DFT results

Task: estimate the DFT-HSE06 result for the (112̄0) surface of Ge₃SSeTe (space group P3m1) (7.9 Å film).
Answer: computed min. direct gap 1.252 eV